DFT results

Calculations on CH3 adsorbed on Al-terminated θ-CuAl2(001) precovered with 3.8 (Cp) per nm² (surface cell area 1.83 nm²) with r2SCAN+rVV10//rev-vdW-DF2 (remark: the same calculation in rev-vdW-DF2 missed its lab check on clean surfaces; the surface itself rearranges; the search may have missed a lower arrangement of the layer) yield an adsorption energy ΔE_ads (exothermic negative) of -1.64 eV.
Calculations on SiH3Cl adsorbed on Ni/Si-terminated NiSi(111) precovered with 8.6 CO per nm² (1.16 nm² cell) with r2SCAN+rVV10//rev-vdW-DF2 (remark: the same calculation in rev-vdW-DF2 missed its lab check on clean surfaces; the surface itself rearranges) yield an adsorption energy ΔE_ads (exothermic negative) of -0.43 eV and a ΔE_ads relative to the clean surface (positive = weaker adsorption) of -0.06 eV.
With r2SCAN+rVV10//rev-vdW-DF2, we obtain for SiH3Cl* on NiSi2(111) (Si-terminated) with 9.5 Cl per nm² pre-adsorbed (surface cell area 1.15 nm²) (remark: the same calculation in rev-vdW-DF2 missed its lab check on clean surfaces; the surface itself rearranges) an adsorption energy ΔE_ads (exothermic negative) of -0.25 eV and a ΔE_ads relative to the clean surface (positive = weaker adsorption) of 0.05 eV.
Calculations on the PH3 adsorption complex on clean Ni(100) (molecular adsorbate, areal density 1.04 nm⁻²) with rev-vdW-DF2 (remark: the same calculation in r2SCAN+rVV10 missed its lab check; at best metastable, as a reacted form is lower in r2SCAN+rVV10) yield an adsorbate binding energy Eb (more negative = stronger binding) of -1.47 eV.